First-principles data

| compound | symmetry | case | theory | E_vac − E_CBM [eV] |
|---|---|---|---|---|
| In4Sn3O12 | P1 | (01-1) surface, ending in 2 O over O, O and O, from the bulk band edges | DFT-r2SCAN | 5.54 |
| Ti2Ru3As2(10-11) slab | R3m, No. 160 | terminated by a half-occupied layer of As, with Ti beneath, from the bulk band edges | DFT-r2SCAN | 3.09 |
| B20 RuGe | P213 | (111) surface, ending in 3 Ru over 3 Ge, from the bulk band edges | DFT-r2SCAN | 4.38 |
| KPO2NH(11-20) slab | R-3, No. 148 | K-terminated, with O beneath, from the bulk band edges | DFT-r2SCAN | -0.03 |
| Sr2ZnHfS5 | Cmc21 | (100) surface, ending in half a plane of Sr2ZnHfS5 over Sr2ZnHfS5, from the bulk band edges | DFT-HSE06 | 3.61 |
| Cu2Mg7O9 | P-1 | (1-21) surface, ending in 2 O over Cu2Mg7O5, from the bulk band edges | DFT-HSE06 | 2.11 |
| CsC2O2 | C2/m | (100) surface, ending in Cs over 2 O, from the bulk band edges | DFT-r2SCAN | 0.74 |
| FeSeS | Pmn21 | (101) surface, ending in Se over Fe, from the bulk band edges | DFT-HSE06 | 3.59 |